crystal; symmetry; system; method; remark; specific surface energy [J/m^2]
TiCaSb2(11-20); R3m; 4.0 Å thick layer; PET-OMat-S (machine-learned potential); -; 0.5
ordered Cd0.75Hg0.25O(110); Pmn2_1; 9.6 Å thick layer; HISS; doubtful: it includes the strain energy of another functional's geometry; 0.8
In3Ga2P5; C2; (100) surface, 18.0 Å film; DFT-LDA; doubtful: it includes the strain energy of another functional's geometry; 1.2
Al2Zr3O(001); P4_132; 5.5 Å thick layer; r2SCAN+rVV10; -; 2.1
Ag2Al; P4/nmm; (100) surface, 4.3 Å film; r²SCAN; -; 1.1
NiB4(11-20); R-3m; 5.8 Å thick layer; GGA-PBEsol; -; 2.5
PdRa2O3(010); Immm; 8.2 Å thick layer; DFT-LDA; doubtful: it includes the strain energy of another functional's geometry; 1.0
Ni6Ir2Mn(001); P-1; 10.8 Å thick layer; DFT-LDA; "not the ground state; doubtful: it includes the strain energy of another functional's geometry"; 3.2